We ran hybrid DFT (HSE06) on cubic Ca2YSbO6 (No. 225) and found that its calculated smallest direct gap is 5.034 eV and its median energy of the optical transitions is 10.95 eV. We ran mTASK on rhombohedral NaLi2Rh3S6 (No. 148) (uniaxial strain ∥ [0001]: +1.6%) and found that its mean electron effective mass is 0.66 m_e. When tetragonal ZrRuCoGa (No. 131) is calculated with DFT (PBEsol), the density is 9.341 g/cm³ and the mean distance to the nearest neighbour is 2.646 Å. We ran PBE0 on trigonal Cs2La2TeSe3 (No. 156) and found that its calculated smallest direct gap is 3.562 eV. When CsCl-type CsBr (Pm-3m) (-1.6% biaxial strain in the (110) plane) is calculated with hybrid DFT (HSE06), the density is 4.351 g/cm³, the mean distance to the nearest neighbour is 3.716 Å, the shortest distance from Cs to its first shell of neighbours is 3.716 Å, the longest distance from Cs to its first shell of neighbours is 3.786 Å and the strain normal to the (110) plane is 1.199 %. Experimentally, unstrained CsBr (cubic, Pm-3m) has a density of 4.44 g/cm³. When trigonal CdGeSe (No. 156) is calculated with rev-vdW-DF2, the formation energy is -0.09 eV/atom. When tetragonal Co4Cu3 (No. 139) is calculated with hybrid DFT (HSE06), the calculated band gap is 0.00 eV. When trigonal Li2Ta2SeTe3 (No. 156) is calculated with DFT (r2SCAN) (remark: doubtful), the mean electron effective mass is 0.46 m_e.